DFT (r2SCAN) gives H interstitial at the Lomer dislocation in cubic silicon [Fd-3m] (Burgers vector 1/2⟨110⟩, line along ⟨110⟩, glide plane (001), core structure: 5/7 ring, one defect per 15.4 Å of line) (remark: not checked against measurements; the crystal between the cell's cores is strongly sheared) an ε(+1/-1) − E_VBM in the bulk of 0.56 eV.
DFT (r2SCAN) gives V_Ga at the As core of the 30° Shockley partial dislocation in cubic gallium arsenide [F-43m] (Burgers vector 1/6⟨112⟩, line along ⟨110⟩, glide plane (111), core structure: glide set, with its core atoms paired along the line, one defect per 16.0 Å of line) (remark: not checked against measurements) an ε(+1/-1) − E_VBM in the bulk of 0.19 eV, an ε(-1/-2) − E_VBM in the bulk of 0.30 eV and an ε(-2/-3) − E_VBM in the bulk of 0.53 eV.
DFT (r2SCAN) predicts that interstitial silicon at the basal 90° Shockley partial with an carbon core in hexagonal silicon carbide [P63mc] (4H polytype, Burgers vector 1/3⟨1-100⟩, line along ⟨11-20⟩, glide plane (0001), core structure: glide set, with the double-period reconstruction, one defect per 12.3 Å of line) (remark: not checked against measurements) has a +2/+1 charge-state transition energy at the dislocation core, referenced to the bulk valence band edge of 0.65 eV, a +1/0 charge-state transition energy at the dislocation core, referenced to the bulk valence band edge of 1.26 eV, a 0/-1 charge-state transition energy at the dislocation core, referenced to the bulk valence band edge of 1.83 eV, a -1/-2 charge-state transition energy at the dislocation core, referenced to the bulk valence band edge of 2.20 eV, an ε(+3/+2) − E_VBM in the bulk of 0.53 eV and an ε(+2/0) − E_VBM in the bulk of 1.80 eV.